Calculated properties

MgZr3Ni8 (space group Cm), neutral Ni vacancy (site 4 of 4), 36-atom cell, from the pure elements; DFT (PBEsol) (remark: doubtful: it relaxed to a cell whose proportions differ from the given one's by over 8%); defect formation energy: 2.40 eV
Ir3In7 (space group Im-3m), neutral Ir-on-In antisite (7-fold site), 40-atom cell; DFT (r2SCAN) (remark: doubtful: the moment doesn't fit the electron count, so bands are partly filled on this k-mesh); total magnetic moment per cell: 1.25 μB; largest single-site spin moment (m_max): 0.476 μB
potassium silver carbide (KAgC2) (space group P4/mmm), (110) facet, d_slab = 12.0 Å; PET-OMat-S (machine-learned potential); surface formation energy: 0.11 J m⁻²
cesium barium iodide (Cs2BaI4) (space group C2/m), (010) facet, d_slab = 10.2 Å; SG4; ionization energy: 5.48 eV
magnesium niobium oxide (Mg2Nb2O7) (space group P-1), neutral antisite magnesium on the niobium sublattice (6-fold site), cell size N_atoms = 44; hybrid DFT (HSE06); calculated width of the largest electronic gap close to EF: 2.263 eV; calculated electronic gap between occupied and empty levels: 2.263 eV; total magnetic moment per cell: 3 μB; largest single-site spin moment (m_max): 1.362 μB
Au3In4Sn2 (space group I-4m2); hybrid DFT (HSE06) (remark: doubtful: it includes the strain energy of another functional's geometry); ΔEf: -0.21 eV/atom
lanthanum ruthenium iron silicide (La2RuFeSi4) (space group Amm2), (010) facet, d_slab = 10.5 Å; DFT (PBEsol); net magnetization: 0.06 μB per atom
Ba4Pd8As4BiSb3 (space group Amm2); DFT (r2SCAN); ρ: 8.107 g/cm^3; mean nearest-neighbour distance: 2.815 Å; unit cell dimension a: 6.600 Å; b-axis length: 6.595 Å; unit cell dimension c: 21.41 Å; average distance from Sb to its 6 nearest neighbors: 2.811 Å